First-principles data

gas-phase reaction e + V(O)H2 → V(O)H + H⁺ + 2e
functional: B2GP-PLYP-D3(BJ)//ωB97X-D3(BJ)
remark: not checked against measurements
thermodynamic energy threshold E_thr at 0 K: 16.08 eV

the gas-phase ion-pair formation e⁻ + ZrCl2Br2 → ZrCl2Br⁺ + Br⁻ + e⁻
functional: B2GP-PLYP-D3(BJ)//ωB97X-D3(BJ)
remark: not checked against measurements
thermodynamic energy threshold E_thr at 0 K: 8.83 eV

gas-phase ion-pair formation e⁻ + BF3(NHMe2) → BF2(NHMe2)⁺ + F⁻ + e⁻
functional: B2GP-PLYP-D3(BJ)//ωB97X-D3(BJ)
remark: not checked against measurements
thermodynamic energy threshold E_thr at 0 K: 8.87 eV

gas-phase dissociative ionization e⁻ + C6H5I → Ph + I⁺ + 2 e⁻, parent molecule: iodobenzene
functional: r2SCAN-D4//ωB97X-D3(BJ)
thermodynamic energy threshold E_thr at 0 K: 13.09 eV

Cl-atom loss on electron ionization of gaseous RuF3Cl (products: RuF3⁺ + Cl + 2 e⁻)
functional: r2SCAN-D4//ωB97X-D3(BJ)
remark: not checked against measurements; a ground state's spin is unsure
thermodynamic energy threshold E_thr at 0 K: 13.26 eV

gas-phase dissociative electron attachment e⁻ + AlMe3(NHMe2) → AlMe2(NHMe2) + CH3⁻
functional: PBE0-D3(BJ)//ωB97X-D3(BJ)
remark: not checked against measurements
thermodynamic energy threshold E_thr at 0 K: 3.59 eV

the gas-phase dissociative electron attachment e⁻ + ZnCl(OSiH3) → ZnCl + SiH3O⁻
functional: r2SCAN-D4//ωB97X-D3(BJ)
remark: not checked against measurements
thermodynamic energy threshold E_thr at 0 K: 1.09 eV

reaction GaF(NH2)(g) + e⁻ → GaF⁺(g) + NH2(g) + 2e⁻
functional: CCSD(T)//ωB97X-D3(BJ)
remark: not checked against measurements
thermodynamic energy threshold E_thr at 0 K: 11.81 eV